Simulation summary

Q: What does PBEsol+DMFT give for VZnAgS₃O [P1, no. 1]?
A: The largest paramagnetic-state d-shell local moment at long times is 0.063 Bohr magnetons and the max. d-shell μ_inst is 1.651 Bohr magnetons.

Task: estimate the PBEsol+DMFT result for La2FeAlO6 [I4/m] (remark: not the ground state).
Answer: largest paramagnetic-state d-shell local moment at long times 4.674 Bohr magnetons and max. d-shell μ_inst 4.703 Bohr magnetons

Q: What does PBEsol+DMFT give for fcc elemental ruthenium?
A: The largest paramagnetic-state d-shell local moment at long times is 0.127 Bohr magnetons, the max. d-shell μ_inst is 1.595 Bohr magnetons and the ratio of the quasiparticle effective mass to the band mass is 1.227.

Q: What does PBEsol+DMFT give for Co2Ni3Ag [P4/mmm] (+1.5% biaxial strain in the (001) plane, other dimensions held)?
A: The largest paramagnetic-state d-shell local moment at long times is 1.390 Bohr magnetons, the max. d-shell μ_inst is 1.788 Bohr magnetons and the ratio of the quasiparticle effective mass to the band mass is 3.591.

Task: estimate the PBEsol+DMFT result for BiCrO3 [R-3c] (remark: not the ground state).
Answer: largest paramagnetic-state d-shell local moment at long times 2.876 Bohr magnetons and max. d-shell μ_inst 3.024 Bohr magnetons

Task: estimate the PBEsol+DMFT result for RhSrKH₆ [F4̄3m, no. 216] (under biaxial strain of +1% in the (110) plane).
Answer: largest paramagnetic-state d-shell local moment at long times 0.011 Bohr magnetons and max. d-shell μ_inst 1.052 Bohr magnetons

Task: estimate the PBEsol+DMFT result for iron thiogermanate [I4̄2m, no. 121].
Answer: largest paramagnetic-state d-shell local moment at long times 3.542 Bohr magnetons and max. d-shell μ_inst 3.625 Bohr magnetons

Q: What does PBEsol+DMFT give for RhTeS2 [C2/m] (+2.4% biaxial strain in the (001) plane)?
A: The largest paramagnetic-state d-shell local moment at long times is 0.020 Bohr magnetons, the max. d-shell μ_inst is 1.178 Bohr magnetons and the ratio of the quasiparticle effective mass to the band mass is 1.012.

Task: estimate the PBEsol+DMFT result for MnRb₂I₄ [I4/mmm, no. 139] (under biaxial strain of -2.25% in the (001) plane).
Answer: largest paramagnetic-state d-shell local moment at long times 4.850 Bohr magnetons and max. d-shell μ_inst 4.864 Bohr magnetons

Q: What does PBEsol+DMFT give for Fe₅W [P6̄2m, no. 189]?
A: The largest paramagnetic-state d-shell local moment at long times is 0.410 Bohr magnetons, the max. d-shell μ_inst is 1.839 Bohr magnetons and the ratio of the quasiparticle effective mass to the band mass is 1.512.

Q: What does PBEsol+DMFT give for CoCuAl4 [R-3m] (on the lattice of PtCuAl4)?
A: The largest paramagnetic-state d-shell local moment at long times is 0.140 Bohr magnetons, the max. d-shell μ_inst is 1.328 Bohr magnetons and the ratio of the quasiparticle effective mass to the band mass is 1.173.

Q: What does PBEsol+DMFT give for W₃TiCN₃ [Pmm2, no. 25]?
A: The largest paramagnetic-state d-shell local moment at long times is 0.059 Bohr magnetons, the max. d-shell μ_inst is 1.430 Bohr magnetons and the ratio of the quasiparticle effective mass to the band mass is 1.021.

Q: What does PBEsol+DMFT give for GaAlPt₄Fe₄ [P2/m, no. 10]?
A: The largest paramagnetic-state d-shell local moment at long times is 2.273 Bohr magnetons and the max. d-shell μ_inst is 2.611 Bohr magnetons.

Task: estimate the PBEsol+DMFT result for Pt₆MoTa [P6̄m2, no. 187].
Answer: largest paramagnetic-state d-shell local moment at long times 0.239 Bohr magnetons, max. d-shell μ_inst 1.804 Bohr magnetons and ratio of the quasiparticle effective mass to the band mass 1.087

Q: What does PBEsol+DMFT give for VWGe [P4/nmm, no. 129]?
A: The largest paramagnetic-state d-shell local moment at long times is 0.151 Bohr magnetons, the max. d-shell μ_inst is 1.805 Bohr magnetons and the ratio of the quasiparticle effective mass to the band mass is 1.113.

Task: estimate the PBEsol+DMFT result for NbNiPt [C2/c].
Answer: largest paramagnetic-state d-shell local moment at long times 0.097 Bohr magnetons, max. d-shell μ_inst 1.728 Bohr magnetons and ratio of the quasiparticle effective mass to the band mass 1.247

Task: estimate the PBEsol+DMFT result for Sc3Co2PdAg3Zn3 [Imm2].
Answer: largest paramagnetic-state d-shell local moment at long times 0.734 Bohr magnetons, max. d-shell μ_inst 1.532 Bohr magnetons and ratio of the quasiparticle effective mass to the band mass 1.747

Q: What does PBEsol+DMFT give for CaCo2Si2 [I4/mmm] (+1% uniaxial strain along [110])?
A: The largest paramagnetic-state d-shell local moment at long times is 0.103 Bohr magnetons, the max. d-shell μ_inst is 1.352 Bohr magnetons and the ratio of the quasiparticle effective mass to the band mass is 1.219.

Task: estimate the PBEsol+DMFT result for MoW₂Ta₂ [I4mm, no. 107].
Answer: largest paramagnetic-state d-shell local moment at long times 0.041 Bohr magnetons, max. d-shell μ_inst 1.719 Bohr magnetons and ratio of the quasiparticle effective mass to the band mass 1.014

Task: estimate the PBEsol+DMFT result for TiVTaC3 [Imm2].
Answer: largest paramagnetic-state d-shell local moment at long times 0.195 Bohr magnetons, max. d-shell μ_inst 1.745 Bohr magnetons and ratio of the quasiparticle effective mass to the band mass 1.146

Q: What does PBEsol+DMFT give for vanadium monoboride [Pnma, no. 62]?
A: The largest paramagnetic-state d-shell local moment at long times is 0.030 Bohr magnetons, the max. d-shell μ_inst is 1.764 Bohr magnetons and the ratio of the quasiparticle effective mass to the band mass is 1.177.

Q: What does PBEsol+DMFT give for CuF3 [R-3c] (+1.2% biaxial strain in the (10-10) plane)?
A: The largest paramagnetic-state d-shell local moment at long times is 1.784 Bohr magnetons and the max. d-shell μ_inst is 1.835 Bohr magnetons.

Q: What does PBEsol+DMFT give for AgMnSc₂C [P4/mmm, no. 123] (uniaxial strain ε = +1% along [001])?
A: The largest paramagnetic-state d-shell local moment at long times is 2.661 Bohr magnetons and the max. d-shell μ_inst is 3.043 Bohr magnetons.

Task: estimate the PBEsol+DMFT result for PtRhW [Imm2, no. 44].
Answer: largest paramagnetic-state d-shell local moment at long times 0.067 Bohr magnetons, max. d-shell μ_inst 1.253 Bohr magnetons and ratio of the quasiparticle effective mass to the band mass 1.050